Computed values

gudmundite (FeSbS)
functional: r2SCAN meta-GGA
shear modulus (Hill average): 105.1 GPa
Young's modulus (Hill average): 248.2 GPa
Poisson's ratio (Hill average): 0.181
longitudinal speed of sound in a polycrystal: 6.181 km/s
transverse speed of sound in a polycrystal: 3.857 km/s